{"compound": "interstitial H in amorphous In-Sn oxide (In:Sn = 9:1)", "system": "charge -1, with H bonded to In at 1.71 Å, and 2.36 Å from the nearest O", "method": "DFT (r2SCAN)", "remark": "a learned potential made the glass; this method's wavenumbers just missed their lab check", "highest harmonic vibrational frequency of H [cm^-1]": 1813, "H Bader charge [e]": -0.32}
{"compound": "V_O filled by one H in amorphous In-Ti-O, In:Ti = 5:1", "system": "charge state -1, H bonded to two In atoms (1.86 and 1.90 Å), closest O 2.48 Å away from H", "method": "DFT (r2SCAN)", "remark": "a learned potential made the glass; this method's wavenumbers just missed their lab check", "highest harmonic vibrational frequency of H [cm^-1]": 1519, "H Bader charge [e]": -0.49}
{"compound": "substitutional hydrogen on an oxygen site, H_O, in amorphous indium gallium magnesium oxide (In:Ga:Mg = 1:1:1)", "system": "total charge -1, r(H–Ga) = 1.56 Å, r(H–Mg) = 1.89 Å, r(H···O) = 2.63 Å to the nearest O", "method": "DFT (r2SCAN)", "remark": "a learned potential made the glass; this method's wavenumbers just missed their lab check", "highest harmonic vibrational frequency of H [cm^-1]": 2015, "H Bader charge [e]": -0.56}
{"compound": "an O vacancy holding one H in amorphous In-W oxide (In:W = 5:1)", "system": "charge +1, with H bonded to In at 1.90 Å, In at 1.93 Å, and 2.47 Å from the nearest O", "method": "DFT (r2SCAN)", "remark": "a learned potential made the glass; this method's wavenumbers just missed their lab check", "highest harmonic vibrational frequency of H [cm^-1]": 1440, "H Bader charge [e]": -0.46}
{"compound": "substitutional H on an O site in a-In2O3 (150-atom supercells)", "system": "charge state -1, H bonded to two In atoms (1.87 and 1.91 Å), closest O 2.60 Å away from H", "method": "DFT (r2SCAN)", "remark": "a learned potential made the glass; this method's wavenumbers just missed their lab check", "highest harmonic vibrational frequency of H [cm^-1]": 1483, "H Bader charge [e]": -0.44}
{"compound": "H at an interstitial site in amorphous Ga-Sn oxide (Ga:Sn = 1:1 at. ratio)", "system": "charge state -1, H bonded to Sn (1.69 Å), closest O 2.11 Å away from H", "method": "DFT (r2SCAN)", "remark": "a learned potential made the glass; this method's wavenumbers just missed their lab check", "highest harmonic vibrational frequency of H [cm^-1]": 2046, "H Bader charge [e]": -0.33}
{"compound": "hydrogen interstitial (H_i) in a-In-Ga-Sn-O with In:Ga:Sn = 4:1:1", "system": "charge state -1, H bonded to two In atoms (1.79 and 2.04 Å), closest O 2.32 Å away from H", "method": "DFT (r2SCAN)", "remark": "a learned potential made the glass; this method's wavenumbers just missed their lab check", "highest harmonic vibrational frequency of H [cm^-1]": 1531, "H Bader charge [e]": -0.36}
{"compound": "V_O filled by one H in amorphous In-Ta-O, In:Ta = 5:1", "system": "charge state -1, H bonded to two In atoms (1.83 and 1.96 Å), closest O 2.43 Å away from H", "method": "DFT (r2SCAN)", "remark": "a learned potential made the glass; this method's wavenumbers just missed their lab check", "highest harmonic vibrational frequency of H [cm^-1]": 1548, "H Bader charge [e]": -0.45}
{"compound": "V_O filled by one H in amorphous In-Ge-O, In:Ge = 5:1", "system": "charge state +1, H bonded to two In atoms (1.95 and 2.09 Å), closest O 2.81 Å away from H", "method": "DFT (r2SCAN)", "remark": "a learned potential made the glass; this method's wavenumbers just missed their lab check", "highest harmonic vibrational frequency of H [cm^-1]": 1208, "H Bader charge [e]": -0.48}
{"compound": "V_O filled by one H in amorphous In-Nb-O, In:Nb = 5:1", "system": "charge state +1, H bonded to two In atoms (1.95 and 1.95 Å), closest O 2.54 Å away from H", "method": "DFT (r2SCAN)", "remark": "a learned potential made the glass; this method's wavenumbers just missed their lab check", "highest harmonic vibrational frequency of H [cm^-1]": 1304, "H Bader charge [e]": -0.43}
{"compound": "interstitial H in amorphous In-Si-Zn oxide (In:Si:Zn = 3:1:2)", "system": "charge -1, with H bonded to In at 1.79 Å, In at 2.35 Å, and 2.67 Å from the nearest O", "method": "DFT (r2SCAN)", "remark": "a learned potential made the glass; this method's wavenumbers just missed their lab check", "highest harmonic vibrational frequency of H [cm^-1]": 1551, "H Bader charge [e]": -0.41}
{"compound": "V_O filled by one H in amorphous Sn-Zn-O, Sn:Zn = 1:2", "system": "charge state +1, H bonded to two Zn atoms (1.62 and 1.66 Å), closest O 2.66 Å away from H", "method": "DFT (r2SCAN)", "remark": "a learned potential made the glass; this method's wavenumbers just missed their lab check", "highest harmonic vibrational frequency of H [cm^-1]": 1762, "H Bader charge [e]": -0.43}
{"compound": "V_O filled by one H in amorphous In-Al-O, In:Al = 2:1", "system": "charge state +1, H bonded to two In atoms (1.83 and 2.09 Å), closest O 2.67 Å away from H", "method": "DFT (r2SCAN)", "remark": "a learned potential made the glass; this method's wavenumbers just missed their lab check", "highest harmonic vibrational frequency of H [cm^-1]": 1496, "H Bader charge [e]": -0.47}
{"compound": "H at an interstitial site in amorphous In-Mg oxide (In:Mg = 5:1 at. ratio)", "system": "total charge -1, r(H–In) = 1.81 Å, r(H–Mg) = 2.07 Å, r(H···O) = 2.48 Å to the nearest O", "method": "DFT (r2SCAN)", "remark": "a learned potential made the glass; this method's wavenumbers just missed their lab check", "highest harmonic vibrational frequency of H [cm^-1]": 1577, "H Bader charge [e]": -0.49}
{"compound": "interstitial hydrogen in amorphous indium–gallium–tin–zinc oxide, In:Ga:Sn:Zn = 2:1:1:2", "system": "total charge -1, r(H–Zn) = 1.75 Å, r(H–In) = 1.76 Å, r(H···O) = 2.31 Å to the nearest O", "method": "DFT (r2SCAN)", "remark": "a learned potential made the glass; this method's wavenumbers just missed their lab check", "highest harmonic vibrational frequency of H [cm^-1]": 1803, "H Bader charge [e]": -0.40}